formula  space group  system  functional  remark  result
Ni2Al3  P-3m1  tungsten impurity atoms dissolved, rich limits from the elemental reference phases or the onset of spontaneous vacancy formation, neglecting secondary compound phases  DFT-r2SCAN  this method missed its lab check  activation energy for Al-vacancy-mediated diffusion at equilibrium under Ni-rich conditions, referenced to the most stable site 3.10 eV; activation energy for Al-vacancy-mediated diffusion at equilibrium under Al-rich conditions, referenced to the most stable site 4.42 eV
RhAl  Pm-3m  dissolved Os, rich limits set by the pure elements or spontaneous vacancies, ignoring other compounds  DFT-r2SCAN  this method missed its lab check; this route is in doubt  activation energy for Al-vacancy-mediated diffusion at equilibrium under Rh-rich conditions, referenced to the most stable site 3.61 eV; activation energy for Al-vacancy-mediated diffusion at equilibrium under Al-rich conditions, referenced to the most stable site 8.96 eV